First-principles data

Ti(CH₃CH(CH₃)OH)(NH₂)* → Ti(NH₂)* + CH₃CH(CH₃)OH* on the N/Ti-terminated TiN(100) surface by harmonic transition-state theory on rev-vdW-DF2 (remark: this method missed its lab check on barriers; only an estimate, as no saddle converged) -> log10(kf/s⁻¹) at 200 °C 7.4, log10(kf/s⁻¹) at 300 °C 8.3, log10(kf/s⁻¹) at 400 °C 8.9
the reaction RhO(EtCp)* → RhO* + (EtCp)* on Rh(211) by harmonic transition-state theory on r²SCAN+rVV10//rev-vdW-DF2 (remark: the same calculation in rev-vdW-DF2 missed its lab check on barriers; a bond is so stretched that an adsorbate may be little more than its pieces; the slab's lower magnetic state isn't used) -> log10(kf/s⁻¹) at 200 °C 8.5, log10(kf/s⁻¹) at 300 °C 9.3, log10(kf/s⁻¹) at 400 °C 9.9
IrF₂* + H* → IrF* + HF* on Ir(100) by harmonic transition-state theory on rev-vdW-DF2 (remark: this method missed its lab check on barriers) -> log₁₀(k1/s⁻¹), forward step, per site with θ = 1 for each adsorbed reactant, T = 200 °C 7.5, log₁₀(k1/s⁻¹), forward step, per site with θ = 1 for each adsorbed reactant, T = 300 °C 8.5, log₁₀(k1/s⁻¹), forward step, per site with θ = 1 for each adsorbed reactant, T = 400 °C 9.1, log10 of the site-normalized backward rate constant in s⁻¹ at unit coverages, 300 °C 5.0
SiH₃N(CH₃)₂(ads) → N(CH₃)₂(ads) + SiH₃(ads) on the Si-terminated (101̄2) surface of NbSi₂ at a CH₃O precoverage of 3.9 nm⁻², cell cross-section 1.53 nm^2 by harmonic transition-state theory on RPBE//rev-vdW-DF2 (remark: an adsorbed state may be short-lived; only an estimate, as no saddle converged; may be too fast, as any rise to the separated fragments isn't counted; further bonds break past the saddle) -> log10(kf/s⁻¹) at 200 °C 9.8, log10(kf/s⁻¹) at 300 °C 10.3, log10(kf/s⁻¹) at 400 °C 10.7
the reaction Mo(PhMe)2* → Mo(cyclo[C(CH2)CHCHCHCHCH])(PhMe)* + H* on Mo(110) precovered with 9.1 H per nm², 1.75 nm² cell by harmonic transition-state theory on r²SCAN+rVV10//rev-vdW-DF2 (remark: the same calculation in rev-vdW-DF2 missed its lab check on clean surfaces' barriers; may be too fast, as any rise to the separated fragments isn't counted) -> log10(kf/s⁻¹) at 200 °C 11.7, log10(kf/s⁻¹) at 300 °C 12.0, log10(kf/s⁻¹) at 400 °C 12.1
the reaction Al(CH3)3* → Al(CH3)2* + CH3* on Al-terminated RuAl(100) precovered with 5.6 Cl per nm², 1.07 nm² cell by harmonic transition-state theory on RPBE//rev-vdW-DF2 (remark: the search may have missed a lower arrangement of the layer) -> log10(kf/s⁻¹) at 200 °C 9.4, log10(kf/s⁻¹) at 300 °C 10.2, log10(kf/s⁻¹) at 400 °C 10.9, log10 of the site-normalized backward rate constant in s⁻¹ at unit coverages, 300 °C 5.3, common logarithm of the reaction probability per surface collision from the gas phase at 300 °C, layer blocking not included -10.8
the reaction Al(CH3)3* → Al(CH3)2* + CH3* on Al/Sc-terminated Al3Sc(111) precovered with 5.2 I per nm², 1.16 nm² cell by harmonic transition-state theory on r²SCAN+rVV10//rev-vdW-DF2 (remark: the same calculation in rev-vdW-DF2 missed its lab check on clean surfaces' barriers; the layer rearranges into a higher form than its reference, and a lower one may exist) -> log10(kf/s⁻¹) at 200 °C 4.9, log10(kf/s⁻¹) at 300 °C 5.9, log10(kf/s⁻¹) at 400 °C 6.7, log10 of the site-normalized backward rate constant in s⁻¹ at unit coverages, 300 °C 5.3, common logarithm of the reaction probability per surface collision from the gas phase at 300 °C, layer blocking not included -6.2
reaction HCl* → Cl* + H* on Si-terminated NiSi₂(111) precovered with 15.6 Ni per nm², cell cross-section 1.15 nm^2 by harmonic transition-state theory on rev-vdW-DF2 (remark: this method missed its lab check on clean surfaces' barriers) -> log10(kf/s⁻¹) at 200 °C 12.3, log10(kf/s⁻¹) at 300 °C 12.2, log10(kf/s⁻¹) at 400 °C 12.2, log10 of the site-normalized backward rate constant in s⁻¹ at unit coverages, 300 °C 8.8, log10 of the reaction probability per incident gas molecule at 300 °C 0.0
surface reaction SiH₂Cl₂(ads) → SiHCl₂(ads) + H(ads) on Ni/Si-terminated NiSi(111) initially covered with CH₂CHCH₂ at 1.7 per nm², cell cross-section 1.16 nm^2 by harmonic transition-state theory on r²SCAN+rVV10//rev-vdW-DF2 (remark: the same calculation in rev-vdW-DF2 missed its lab check on clean surfaces' barriers; the saddle is mainly another motion than the bond's breaking) -> log10(kf/s⁻¹) at 200 °C 10.9, log10(kf/s⁻¹) at 300 °C 11.0, log10(kf/s⁻¹) at 400 °C 11.1, log10 of the site-normalized backward rate constant in s⁻¹ at unit coverages, 300 °C -1.4, common logarithm of the reaction probability per surface collision from the gas phase at 300 °C, layer blocking not included -1.2
the reaction Al(Me-amd)* → Al* + Me-amd* on Al/Cu-terminated θ-CuAl2(101), Me-amd: N,N'-dimethylacetamidinate by harmonic transition-state theory on RPBE//rev-vdW-DF2 -> log10(kf/s⁻¹) at 200 °C 3.4, log10(kf/s⁻¹) at 300 °C 4.9, log10(kf/s⁻¹) at 400 °C 6.0, log10 of the site-normalized backward rate constant in s⁻¹ at unit coverages, 300 °C 7.1
reaction Ni(CH2CHCH2)(Cp)* → Ni(CH2CHCH2)* + (Cp)* on Al-terminated Ni2Al3(10-11) by harmonic transition-state theory on rev-vdW-DF2 (remark: this method missed its lab check on barriers; DFT didn't follow the whole path) -> log10(kf/s⁻¹) at 200 °C 7.5, log10(kf/s⁻¹) at 300 °C 8.4, log10(kf/s⁻¹) at 400 °C 9.0, log10 of the site-normalized backward rate constant in s⁻¹ at unit coverages, 300 °C -16.2, log10 of the reaction probability per incident gas molecule at 300 °C 0.0
reaction Hf(CH3O)(MeCp)2(CH3)(NH)* → Hf(CH3O)(MeCp)2(NH)* + CH3* on Hf/N-terminated HfN(100) by harmonic transition-state theory on optB88-vdW//rev-vdW-DF2 (remark: the same calculation in rev-vdW-DF2 missed its lab check on barriers) -> log10(kf/s⁻¹) at 200 °C 8.6, log10(kf/s⁻¹) at 300 °C 9.3, log10(kf/s⁻¹) at 400 °C 9.9, log10 of the site-normalized backward rate constant in s⁻¹ at unit coverages, 300 °C -0.8
reaction CH₂CCHCC* → CH₂CCH* + C2* on Al/Cu-terminated η2-CuAl(001) (axes b < c < a) by harmonic transition-state theory on optB88-vdW//rev-vdW-DF2 (remark: the same calculation in rev-vdW-DF2 missed its lab check on barriers; the surface itself rearranges) -> log10(kf/s⁻¹) at 200 °C -5.7, log10(kf/s⁻¹) at 300 °C -2.5, log10(kf/s⁻¹) at 400 °C -0.3, log10 of the site-normalized backward rate constant in s⁻¹ at unit coverages, 300 °C 3.5
the reaction HCOOH* → HCO* + OH* on Ru(0001) precovered with 5.9 Cl per nm², 1.02 nm² cell by harmonic transition-state theory on optB88-vdW//rev-vdW-DF2 (remark: the same calculation in rev-vdW-DF2 missed its lab check on clean surfaces' barriers; the barrier may be too high, as the path starts above the reactants' lowest state) -> log10(kf/s⁻¹) at 200 °C 3.2, log10(kf/s⁻¹) at 300 °C 4.7, log10(kf/s⁻¹) at 400 °C 5.8, log10 of the site-normalized backward rate constant in s⁻¹ at unit coverages, 300 °C 5.7
the reaction CH3NH2* → CH3NH* + H* on Si/Ti-terminated Ti5Si3(0001) by harmonic transition-state theory on optB88-vdW//rev-vdW-DF2 (remark: the same calculation in rev-vdW-DF2 missed its lab check on barriers; the program warned about an electronic state) -> log10(kf/s⁻¹) at 200 °C 6.5, log10(kf/s⁻¹) at 300 °C 7.6, log10(kf/s⁻¹) at 400 °C 8.4, log10 of the site-normalized backward rate constant in s⁻¹ at unit coverages, 300 °C -8.2, log10 of the reaction probability per incident gas molecule at 300 °C 0.0
reaction Si(CH3)2(N(C(CH3)(NCH(CH3)2))(CH(CH3)2))* → Si(CH3)(N(C(CH3)(NCH(CH3)2))(CH(CH3)2))* + CH3* on Co(0001) by harmonic transition-state theory on r²SCAN+rVV10//rev-vdW-DF2 (remark: the same calculation in rev-vdW-DF2 missed its lab check on barriers; its magnetic state may differ from rev-vdW-DF2's) -> log10(kf/s⁻¹) at 200 °C 2.5, log10(kf/s⁻¹) at 300 °C 4.2, log10(kf/s⁻¹) at 400 °C 5.3, log10 of the site-normalized backward rate constant in s⁻¹ at unit coverages, 300 °C 1.9
decomposition of adsorbed Ti(CH₃)Cl₃ to adsorbed Ti(CH₂)Cl₃ and adsorbed H on silicon-terminated C54 TiSi₂(111) with 10.3 preadsorbed chlorine atoms per square nanometer, cell cross-section 1.36 nm^2 by harmonic transition-state theory on optB88-vdW//rev-vdW-DF2 (remark: the same calculation in rev-vdW-DF2 missed its lab check on clean surfaces' barriers; the surface itself rearranges; the layer rearranges into a lower form than its reference; it may split as it lands; the layer has a lower arrangement that the search missed; counts from the reactant's rearranged layer; the top may be too high, as its layer is in a higher form than the reactant's; may include a further rebuilding of the surface; may be too fast, as any rise to the separated fragments isn't counted) -> log10(kf/s⁻¹) at 200 °C -6.8, log10(kf/s⁻¹) at 300 °C -3.6, log10(kf/s⁻¹) at 400 °C -1.4
scission of Al(C₂H₅)₃Cl* into Al(C₂H₅)₂Cl* and C₂H₅* on Al-terminated ZrAl₃ (110) in the D0₂₃ (ZrAl3-type) structure by harmonic transition-state theory on r²SCAN+rVV10//rev-vdW-DF2 (remark: the same calculation in rev-vdW-DF2 missed its lab check on barriers) -> log10(kf/s⁻¹) at 200 °C 6.8, log10(kf/s⁻¹) at 300 °C 7.9, log10(kf/s⁻¹) at 400 °C 8.7, log10 of the site-normalized backward rate constant in s⁻¹ at unit coverages, 300 °C 1.9
surface reaction CH₃CH(CH₂)CH₃(a) → CH₃C(CH₂)CH₃(a) + H(a) on the Al termination of Al₃Ta(110) in the presence of 17.2 preadsorbed Al atoms per nm², cell cross-section 1.4 nm^2 by harmonic transition-state theory on rev-vdW-DF2 (remark: this method missed its lab check on clean surfaces' barriers; the surface itself rearranges) -> log10(kf/s⁻¹) at 200 °C 3.4, log10(kf/s⁻¹) at 300 °C 5.2, log10(kf/s⁻¹) at 400 °C 6.4
the reaction H2* + I* → HI* + H* on Si-terminated HfSi(210) (axes b < c < a) by harmonic transition-state theory on optB88-vdW//rev-vdW-DF2 (remark: the same calculation in rev-vdW-DF2 missed its lab check on barriers) -> log₁₀(k1/s⁻¹), forward step, per site with θ = 1 for each adsorbed reactant, T = 200 °C -2.7, log₁₀(k1/s⁻¹), forward step, per site with θ = 1 for each adsorbed reactant, T = 300 °C -0.1, log₁₀(k1/s⁻¹), forward step, per site with θ = 1 for each adsorbed reactant, T = 400 °C 1.7, log10 of the site-normalized backward rate constant in s⁻¹ at unit coverages, 300 °C 11.0
SiH₃Cl* → SiH₃* + Cl* on Si-precovered Co/Si-terminated CoSi(100) (13.7 Si/nm²), cell cross-section 1.17 nm^2 by harmonic transition-state theory on rev-vdW-DF2 (remark: this method missed its lab check on clean surfaces' barriers) -> log10(kf/s⁻¹) at 200 °C 5.0, log10(kf/s⁻¹) at 300 °C 6.1, log10(kf/s⁻¹) at 400 °C 6.9, log10 of the site-normalized backward rate constant in s⁻¹ at unit coverages, 300 °C -3.2, log10 of the reaction probability per incident gas molecule at 300 °C -6.0
reaction TiCpCl3* → TiCpCl2* + Cl* on Al-terminated Al3Ti(110) precovered with 5.0 C2H5 per nm², cell cross-section 1.4 nm^2 by harmonic transition-state theory on r²SCAN+rVV10//rev-vdW-DF2 (remark: the same calculation in rev-vdW-DF2 missed its lab check on clean surfaces' barriers; the program warned about an electronic state; the layer rearranges into a higher form than its reference, and a lower one may exist; may be too fast, as any rise to the separated fragments isn't counted) -> log10(kf/s⁻¹) at 200 °C 7.7, log10(kf/s⁻¹) at 300 °C 8.6, log10(kf/s⁻¹) at 400 °C 9.2, common logarithm of the reaction probability per surface collision from the gas phase at 300 °C, layer blocking not included -4.7
the reaction Si3H8* → SiH3SiHSiH3* + H* on Ni-terminated δ-Ni2Si(100) (axes b < a < c) precovered with 2.9 CH2CHCH2 per nm², 1.05 nm² cell by harmonic transition-state theory on rev-vdW-DF2 (remark: this method missed its lab check on clean surfaces' barriers; the layer rearranges into a higher form than its reference, and a lower one may exist; an adsorbate has partly split; it may split as it lands) -> log10(kf/s⁻¹) at 200 °C 11.0, log10(kf/s⁻¹) at 300 °C 11.4, log10(kf/s⁻¹) at 400 °C 11.7
reaction Cu(P(CH3)3)(Cp)* → Cu(Cp)* + P(CH3)3* on Cu(111) by harmonic transition-state theory on r²SCAN+rVV10//rev-vdW-DF2 (remark: the same calculation in rev-vdW-DF2 missed its lab check on barriers) -> log10(kf/s⁻¹) at 200 °C 7.0, log10(kf/s⁻¹) at 300 °C 7.9, log10(kf/s⁻¹) at 400 °C 8.4, log10 of the site-normalized backward rate constant in s⁻¹ at unit coverages, 300 °C 5.9, log10 of the reaction probability per incident gas molecule at 300 °C 0.0